Calculated properties

- rhombohedral CaBi2Se4 in R-3m, no. 166: r2SCAN+rVV10 electron density of states mass 0.29 m_e, effective density of conduction states at 300 K 4e+18 per cm³, distance to the next conduction band 0.35 eV, hole mass 0.60 m_e, hole density of states mass 0.55 m_e, effective density of valence states at 300 K 1e+19 per cm³
- trigonal CsVMo2O8 in P-3m1, no. 164: r2SCAN+U electron density of states mass 12 m_e, effective density of conduction states at 300 K 1.1e+21 per cm³, distance to the next conduction band of its spin 0.75 eV, hole mass 5.9 m_e, hole density of states mass 10 m_e, effective density of valence states at 300 K 8e+20 per cm³
- monoclinic Sr2La2MgTi3O12 in P2_1/c, no. 14: r²SCAN electrons per atom (filled shells, O 2p) 5.0, band centre from the valence band top (filled shells, O 2p) -2.15 eV
- Sr2Pt4Zn3Ge in P-4m2: r²SCAN interband ε2 (0.5 eV) 76, interband ε2 (0.75 eV) 43, interband ε2 (1 eV) 29, interband ε2 (1.25 eV) 31, interband ε2 (1.5 eV) 26, interband ε2 (2 eV) 15